DFT results

Within vdW-DF2, SiCl₄(ads) on clean Rh(111) (coverage 1.01 per nm², intact) (remark: the same calculation in r2SCAN+rVV10 missed its lab check; at best metastable, as a reacted form is lower in r2SCAN+rVV10) is found to have an adsorption energy (negative if bound) of -0.45 eV.
the IrF₅ adsorbate on the Al/Ir-terminated IrAl(110) facet was studied in r2SCAN+rVV10//rev-vdW-DF2 (remark: the same calculation in rev-vdW-DF2 missed its lab check; some starts fell apart, so it may be short-lived), where its adsorption energy E_ads (negative = bound) equals -6.24 eV and its energy of formation from Ir(s), HF(g) and H₂(g) equals 0.09 eV.
SiMe3(OH) adsorbed on bare Ir(111) (coverage 0.98 per nm², intact) was studied in r2SCAN+rVV10 (remark: this method missed its lab check), where its adsorption energy (negative if bound) equals -1.01 eV.
Si2H6 adsorbed on Si-terminated NbSi2(10-12) was studied in RPBE//rev-vdW-DF2 (remark: the same calculation in rev-vdW-DF2 missed its lab check; some starts fell apart, so it may be short-lived), where its adsorption energy E_ads (negative = bound) equals -0.14 eV and its formation energy w.r.t. SiH₄(g) + H₂(g) equals -0.02 eV.